First-principles data

SevenNet-l3i5 (machine-learned potential) run on Cd2AlNO2 in Cmc2_1 finished: formation energy from the elements = -1.23 eV atom⁻¹
PET-OMat-S (machine-learned potential) run on Al3P2Sb in I-4m2 finished: formation energy from the elements = -0.41 eV atom⁻¹
r²SCAN+rVV10 run on TiWNbC3 in P3m1 finished: formation energy from the elements = -0.58 eV atom⁻¹
HSE06 run on Fe5Sn in P-3m1 finished: formation energy from the elements = -0.01 eV atom⁻¹